First-principles data

According to r²SCAN+rVV10, PtIr₂(NH₃)₁₀Cl₁₀ (C2/m) has a cohesive energy with spin-orbit coupling of 3.46 eV/atom.
At the r²SCAN level, Cu₂ZnHfS₄ (I4̄2m) shows a cohesive energy with spin-orbit coupling of 4.32 eV/atom.
At the r²SCAN level, Rb2Pt(CN)4 (Imma) shows a cohesive energy with spin-orbit coupling of 5.38 eV/atom.
According to r²SCAN+rVV10, IrF3 (C2/m) has a cohesive energy with spin-orbit coupling of 3.85 eV/atom.
At the r²SCAN level, LaHfTaO₆ (P3̄1c) shows a cohesive energy with spin-orbit coupling of 7.39 eV/atom.
According to r²SCAN, lutetium hafnate (Lu₂Hf₂O₇) (C2/m) has a cohesive energy with spin-orbit coupling of 7.38 eV/atom.
At the r²SCAN+rVV10 level, C₁₀H₇O₅W (P1̄) shows a cohesive energy with spin-orbit coupling of 5.40 eV/atom.
According to r²SCAN, tungsten(VI) oxide (WO₃) (Pm) has a cohesive energy with spin-orbit coupling of 6.27 eV/atom. As measured, WO3 (P21/c) has a cohesive energy of 2439.8 kJ/mol (atomisation enthalpy at 298 K).
According to r²SCAN, CuMg₂IrO₆ (P1) has a cohesive energy with spin-orbit coupling of 4.69 eV/atom.
According to r²SCAN+rVV10, KHfCl₁₄ (P1) has a cohesive energy with spin-orbit coupling of 2.57 eV/atom.
At the r²SCAN+rVV10 level, RbTaS3 (P21/m) shows a cohesive energy with spin-orbit coupling of 4.90 eV/atom.
At the r²SCAN level, L21 Rh₂HfAl shows a cohesive energy with spin-orbit coupling of 6.11 eV/atom.
At the r²SCAN level, La2HfN2S2 (I4/mmm) shows a cohesive energy with spin-orbit coupling of 6.35 eV/atom.
At the r²SCAN+rVV10 level, C₁₀H₁₄B₂Cl₄N₂O₄Pt (P1̄) shows a cohesive energy with spin-orbit coupling of 4.74 eV/atom.
According to r²SCAN, Rb₂LiIrH₆ (P3̄m1) has a cohesive energy with spin-orbit coupling of 2.87 eV/atom.
At the r²SCAN+rVV10 level, tungsten nitride trichloride (WNCl₃) (P1̄) shows a cohesive energy with spin-orbit coupling of 4.29 eV/atom.
At the r²SCAN level, Hf₂ON₂ (P1) shows a cohesive energy with spin-orbit coupling of 7.35 eV/atom.
According to r²SCAN, MgTiIr₂ (Fm3̄m) has a cohesive energy with spin-orbit coupling of 5.63 eV/atom.
At the r²SCAN+rVV10 level, C7H17Cl3NOTa (P-1) shows a cohesive energy with spin-orbit coupling of 4.25 eV/atom.
According to r²SCAN, LaCuTa₂O₇Cl (P4/mmm) has a cohesive energy with spin-orbit coupling of 6.44 eV/atom.
According to r²SCAN+rVV10, Pt(HF₂)F₄ (C2/m) has a cohesive energy with spin-orbit coupling of 3.10 eV/atom.
According to r²SCAN+rVV10, C₁₄H₁₀ClN₃Pt (C2/c) has a cohesive energy with spin-orbit coupling of 5.27 eV/atom.
According to r²SCAN+rVV10, TaF5 (C2/m) has a cohesive energy with spin-orbit coupling of 5.54 eV/atom.
According to r²SCAN+rVV10, C₂H₁₀Cl₂N₂Pt (P4/mnc) has a cohesive energy with spin-orbit coupling of 3.71 eV/atom.